Crystal, Space group, Method, Result
CoFeO5P, "Pnma, No. 62", r²SCAN+U, max. atomic moment 3.90 μ_B; magnetisation μ0M 0.00 T; min(E_non-FM) − EFM -73 meV per magnetic atom
Ga6Fe6Er, "Immm, No. 71", r²SCAN, ρ_calc 8.34 g/cm³; E_hull (compound itself excluded from the hull) -17 meV/atom; D(EF) 0.39 per eV per atom